Simulation summary

| compound | symmetry | case | functional | remark | result |
|---|---|---|---|---|---|
| ferroelectric LiO₃Ta | R3c, no. 161 | silver replacing lithium | hybrid DFT (HSE06) | less sure for a partly filled d or f shell; a charge may not be stable; the host's gap is unsure | trap level E_t − E_v (+4/+3) 0.77 eV; trap depth E_c − E_t (+4/+3) 4.65 eV; trap level E_t − E_v (+3/+2) 0.92 eV; trap depth E_c − E_t (+3/+2) 4.50 eV; trap level E_t − E_v (+2/+1) 1.52 eV; trap depth E_c − E_t (+2/+1) 3.91 eV |
| amorphous GaZnO_x (Ga/Zn = 2/1) | - | O atom (bonded to 3 Ga and 1 Zn at 1.85 to 2.34 Å), defect-free, melt-quenched sample 5 | LAK on r2SCAN geometries | such values missed their lab check; a learned potential made the glass | nuclear quadrupole coupling constant C_Q of ¹⁷O 3.10 MHz |
| β-Ga₂O₃ | C2/m, no. 12 | niobium replacing gallium, charge +1, spin 1/2, on the Ga site with 6 O at a mean 2.00 Å, about Cs symmetry, nucleus: O with 2 Ga at 1.85 to 1.97 Å and 1 Nb at 2.00 Å, 2.0 Å from the atom with the most spin, mean of 2 alike | hybrid DFT (HSE06) | - | net p-electron spin within the atom's projector augmented-wave sphere 0.003 electrons |
| free-standing (001) slab of monoclinic (P21/c) Hf₀.₅Zr₀.₅O₂ with 2 cation layers | - | layered Hf/Zr ordering, 2 adsorbed H₂O per face, 27 Å² surface cell | LDA on r2SCAN+rVV10 geometries | the same calculation in r2SCAN+rVV10 missed its lab check; the bare film is only metastable | energy of adsorption on the initially bare film, per H₂O (negative when energetically favoured) -2.050 eV |
| a-InGaZnO (In:Ga:Zn = 2:1:1) | - | O atom (bonded to 1 In, 1 Ga and 1 Zn; 2.47 Å from the defect) at an O vacancy with one H 2.9 Å away (charge -1; as H on metal; the missing O was bonded to 2 In, 1 Ga and 1 Zn; the metals nearest to the vacant site are Ga at 1.6 Å, In at 1.9 Å, Zn at 2.3 Å, In at 2.3 Å and Zn at 3.0 Å) | DFT (r2SCAN) | such values missed their lab check; a learned potential made the glass; it may ionize in a larger cell; metals trap two of the electrons, and in HSE06 such forms are almost never as stable as charge +1 | nuclear quadrupole coupling constant C_Q of ¹⁷O 5.73 MHz; EFG tensor asymmetry 0.51 |
| the gas-phase dissociative ionization e⁻ + B(CH2tBu)Cl2 → BCl2⁺ + CH2tBu + 2 e⁻ | - | - | CCSD(T)//ωB97X-D3(BJ) | not checked against measurements | thermochemical threshold at 0 K 11.74 eV |
| bare buckled-dimer Ge(100)-p(2×2) + O (0.8 nm⁻²) | - | recoil ejection of O from the surface, individual trajectory of oxygen recoiling perpendicularly outward from the very top of the slab, initial kinetic energy 7.036 eV, 2 O–Ge bonds to the surface, 0 K, 1.28 nm² cell | r2SCAN molecular dynamics | - | increase in potential energy at t = 5.98 fs 1.00 eV; increase in potential energy at t = 12.84 fs 3.06 eV; increase in potential energy at t = 20.2 fs 4.66 eV; increase in potential energy at t = 32.3 fs 5.21 eV; increase in potential energy at t = 47.17 fs 5.37 eV; increase in potential energy at t = 64.37 fs 5.37 eV |
| m-HfO₂ | - | complex formed by an oxygen vacancy and barium replacing hafnium, charge -1, spin 1/2, on the O site with 3 Hf at a mean 2.08 Å, about C1 symmetry, nucleus: Hf with 6 O at 1.99 to 2.24 Å, 3.59 Å from the atom with the most spin | r2SCAN on HSE06 geometries | hardly checked against measurements for such a metal; the orbital term is left out, and may be large; the isotropic part lacks core polarization | ¹⁷⁷Hf isotropic hyperfine parameter a_iso 128 MHz; ¹⁷⁷Hf anisotropic hyperfine parameter b (A∥ = a + 2b) 11.2 MHz |
| amorphous InZnO_x (In/Zn = 5/1) | - | In atom (bonded to 5 O and 1 H; to 6 O without the defect; 2.09 Å from the defect) at an O vacancy holding two H (charge +2; as one H on metal and a hydroxyl; the missing O was bonded to 3 In; nearest metals In at 1.9 Å, In at 2.2 Å, In at 2.7 Å, In at 3.1 Å and In at 3.3 Å) | DFT (r2SCAN) | such values missed their lab check, which had only other elements; a learned potential made the glass; the sign means little, as η is near 1 | quadrupole coupling constant C_Q of ¹¹⁵In 114 MHz; EFG tensor asymmetry 0.96 |
| wurtzite GaN | - | complex formed by interstitial fluorine and phosphorus replacing nitrogen, total magnetization (μB): 1 for q = +2, 0 for q = +1, metastable minimum for q = +1 | HISS | it has rearranged away from the named sites; one charge is never the lowest (negative U); such values missed their lab check | vertical luminescence energy for conduction-band electron capture, initial defect charge +2 1.35 eV; Franck-Condon photoionization energy for electron release from charge +1 2.85 eV; vertical PL energy, valence band hole captured by the defect at q = +1 1.21 eV; optical ionization energy (vertical) for hole detrapping from charge +2 2.71 eV |
| solid Ga(iPr-guan)2Cl | - | hypothetical molecular crystal isostructural with its aluminum counterpart, space group P21/c, 4 formula units per primitive cell | rev-vdW-DF2 | this method missed its lab check on differences between like compounds; this functional's sublimation energies depend on the pseudopotentials | static energy of sublimation ΔE_sub, phonons and molecular vibrations excluded 142.7 kJ/mol; heat of sublimation at 298 K (approximated as static energy − 2RT) 137.7 kJ/mol; E(unrelaxed isolated molecule) − E(crystal per molecule) 153.5 kJ/mol; ΔE_relax (isolated molecule, crystal geometry → optimized geometry) -10.8 kJ/mol |
| Pt(CH3)2(CO)2 adsorbed on Si-terminated PtSi(011) (axes b < a < c) precovered with 3.8 N(CH3)2 per nm² | - | surface cell area 1.58 nm² | rev-vdW-DF2 | - | smallest bond length between Pt of the adsorbate and Si of the surface 2.38 Å; shortest bond from adsorbate Pt to surface Pt 3.08 Å; smallest bond length between C of the adsorbate and Si of the surface 1.95 Å; length of the longest Pt-C bond within the adsorbed species 2.16 Å; length of the longest C-O bond within the adsorbed species 1.20 Å |
| rutile O₂Sn | - | complex formed by niobium replacing tin and aluminum replacing tin, charge +1, spin 1/2, about Cs symmetry, nucleus: Sn with 6 O at 2.01 to 2.22 Å, 2.22 Å from the atom with the most spin | r2SCAN on HSE06 geometries | the isotropic part lacks core polarization | a_iso(¹¹⁹Sn) 104 MHz; anisotropic ¹¹⁹Sn hyperfine coupling constant b (A∥ = a + 2b) 4.60 MHz |
| BaTiO₃/BaSnO₃ superlattice (perovskite structure, (001) orientation) | - | 1 and 1 cation planes in turn, stress-free, space group Amm2, pseudocubic axes a ≤ b, single domain at 0 K and fixed strain | r2SCAN+rVV10 with PBEsol's Born charges and ε∞ | this method missed its lab check | minimum eigenvalue of the total (electronic + ionic) dielectric tensor 19.6; intermediate principal static dielectric constant 25.8; ε_static (largest eigenvalue) 25.8 |
| BP (space group F-43m) doped with Mg to 2.7×10²¹ cm⁻³ (6.25% substitution of B) | - | periodic dopants in the neutral charge state, lattice vectors of the r2SCAN-relaxed undoped host, spin-orbit effects omitted | TASK on r2SCAN geometries | not checked against measurements | cell volume times rms matrix element of the dopant potential between valence states separated by 0.98 Å⁻¹ and lying 0.48 eV from the band edge 160 eV Å³ |
| the transition state of the gas-phase ligand exchange SiH2(CH3)2 + BH3 → SiH3CH3 + BH2CH3 | - | singlet path | ωB97X-D3(BJ) | - | magnitude of the imaginary wavenumber 229 cm^-1; length of the additional Si-B bond between the two reactants 2.32 Å; MBO of the extra Si–B bond between the two reactants 0.29; q_Hirshfeld (first reactant fragment) 0.21 e |